(2×1)-reconstructed Si0.5Ge0.5(100) surface with one H bonded to each dimer atom and 0.8 HF per nm² added afterward, recoil ejection of GeH2 from the surface, kick along the outward normal to the group GeH2 as a whole, which has 1 Ge-Si and 1 Ge-Ge bonds to the surface and whose Ge lies 1.38 Å below the highest atom, 1.22 nm² cell at 0 K; DFT-r2SCAN (remark: Bader's method divides the host's own bonds unreliably); Bader charge of the kicked Ge (before the kick): 0.45 e; mean Bader charge of the Ge bonded to it (before the kick): -0.12 e; mean Bader charge of the Si bonded to it (before the kick): 0.14 e